Calculated properties

Crystal, Symmetry, Method, D_calc [g/cm³], Average nearest-neighbor distance [Å], Cell length a [Å], Lattice constant c [Å], Mean Li-site bond distance (CN = 11) [Å]
Li2PbSi, P63/mmc, GGA-PBEsol, 4.763, 2.796, 4.841, 8.561, 3.084